Calculated properties

wurtzite GaN, Ga_i defect
functional: HSE06
transition level ε(+3/+2) measured from the VBM: 1.97 eV
transition level ε(+3/+2) measured down from the CBM: 1.23 eV
transition level ε(+2/+1) measured from the VBM: 2.02 eV
transition level ε(+2/+1) measured down from the CBM: 1.17 eV

BaLaBi2S6 (space group P21/c), (011) surface, ending in S over S and Bi, from the bulk band edges
functional: HSE06
ionization potential (IP): 4.76 eV

monoclinic Ti2PoSe6 (space group C2/m)
functional: r2SCAN+rVV10
exfoliation energy: 17.4 meV/Å²
energy cost per atom of exfoliating a layer: 70 meV/atom
exfoliation energy from a more stable stacking: 19.3 meV/Å²

monoclinic AgMn3Cl8 (space group C2/m)
functional: r2SCAN+U+rVV10
exfoliation energy: 13.1 meV/Å²
energy cost per atom of exfoliating a layer: 52 meV/atom
monolayer density of states at the Fermi level: 0.31 per eV per atom
work function W of the 2D sheet: 7.27 eV
monolayer total magnetic moment: 5.89 μB per formula unit